Calculated properties

GGA-PBE run on Li2ZnSi (F-43m) finished: magnetic moment = 0.00 μB per atom
r2SCAN+U run on triclinic V2O3F4 (P1, triclinic) finished: volume per atom = 15.0 Å^3/atom